Formula, Space group, Method, Mean atomic volume [Å^3/atom]
Rb7LiHf22Te48, P1, r2SCAN+rVV10, 33.8
LuSc2N, P6_3/mmc, r²SCAN, 18.9
TlMgHgNbO6, R3, r²SCAN, 12.2
Ta2Os5GeB2, P4/mbm, r²SCAN, 13.0
Co8N, Fm-3m, r²SCAN, 10.2
In2Si2O5, Fm-3m, r²SCAN, 19.9
Ni2Pt, C2/m, r²SCAN, 12.5
Tc5Si3, I4/mcm, r²SCAN, 13.3
Zr24O7N20, P-31m, r²SCAN, 12.1
Cd5Zn(OH)S5Cl, Cm, HSE06+D3, 21.5
AgAl2O4, P2/m, r²SCAN, 11.1
Ta11Pd20Hg8, Imm2, r2SCAN+rVV10, 17.1
Ru3ZnAl5, Fdd2, r²SCAN, 13.7
Zr7N8, R-3m, r²SCAN, 12.2
Mg3VS4, P-3m1, r2SCAN+rVV10, 17.1
LiLuTe2, P-3m1, r²SCAN, 27.8